Simulation summary

[HSE06 hybrid DFT] three-N-backbonded Ga dangling bond plus NH₂ near the interface between SiO₂ and the polar faces of GaN, 0.6 Å inside GaN from interface 1, SiO₂/GaN on the (0001) Ga face (remark: one site in one model; the site was built around H, so may be tight; a lower structure may be missing; the passivant also bonds to other atoms; its depth differs with its charge; not checked against measurements): passivation reaction energy (negative = exothermic) with N₂ and H₂ molecules as reservoirs, E_F at mid-gap of GaN = -0.92 eV, passivation energy using NH₃, liberating 1/2 H₂, negative when exothermic, with E_F at gap centre of GaN = 0.19 eV